Computed values

NaMg4Pd5 (space group P4/mmm) was studied in r²SCAN, where its colour CIELAB (L*) equals 84, its colour CIELAB (a*) equals 0.00, its colour CIELAB (b*) equals 6 and its colour CIELAB (C*) equals 6.
CaAu4Ge2 (space group C2/m) was studied in r²SCAN, where its colour CIELAB (L*) equals 82, its colour CIELAB (a*) equals -1, its colour CIELAB (b*) equals 3 and its colour CIELAB (C*) equals 4.